Simulation summary

CrVBi2 (No. 164) (+1.6% (0001) biaxial strain) was studied in SCAN, where its magnetic moment equals 1.30 Bohr magnetons per atom. Within PBE+U, Rb2Fe2As2O7 (No. 44) is found to have a formation enthalpy of -1.82 eV/atom. Within PBE+D3(BJ), ZrCl4 (No. 13) (external pressure of 6 GPa) (remark: doubtful) is found to have a hole effective mass mh* harmonically averaged over directions of 1.156 m₀. Within revPBE, rock-salt TiN (No. 225) (uniaxially strained by -1.5% along [001]) is found to have a DOS within ~0.2 eV of EF of 0.400 states/eV per atom and a mean Fermi velocity ⟨vF⟩ of 7.342 10⁵ m/s.